DFT results

Task: estimate the SevenNet-l3i5 (machine-learned potential) result for Hg5STe4 (space group R3m).
Answer: energy of formation -0.14 eV/atom